First-principles data

Compound	Space group	Functional	Result
Ag1 B16 Bi8 O48 Sc7	#2	r²SCANh	cell volume per atom 11.4 Å³ per atom
NaNbTe2	P63/mmc	HSE06	calculated minimum direct energy gap 1.15 eV; calculated E_gap with SO coupling 0.73 eV
CoFeV5N7	P3m1	r2SCAN	formation energy per atom -0.94 eV atom⁻¹
C8 Na7 O16 Rb1	#1	r²SCAN+rVV10	formation energy per atom -1.66 eV atom⁻¹